Simulation summary

Calculations on SrAgAsO₄ in #63 (in the unit cell of CaAgAsO₄) with PBEsol yield a minimum optical phonon frequency ω_min at the Γ point (imaginary modes negative) of -70.33 cm^-1.